Computed values

[r²SCAN-D4//ωB97X-D3(BJ)] gaseous CF3CH2CF3, name: 1,1,1,3,3,3-hexafluoropropane (remark: this method's mean absolute error is over its lab check's limit): vertical ionization energy = 12.89 eV
[r2SCAN meta-GGA] GaN (P63mc) with Zn on 2.78% of the Ga sites (1.2×10²¹ cm⁻³), periodic array of neutral dopants, at the undoped r2SCAN lattice, no spin-orbit coupling (remark: not checked against measurements): dopant scattering potential for holes (rms matrix element times cell volume, between states 0.61 Å⁻¹ apart and 0.17 eV from the band edge) = 54 eV Å³